PBEsol+D3(BJ) run on tetragonal AlBN2 in P-4m2 (remark: doubtful: it includes the strain energy of another functional's geometry) finished: BN–AlN mixing energy (F-43m endmembers as reference) = 334.2 meV atom⁻¹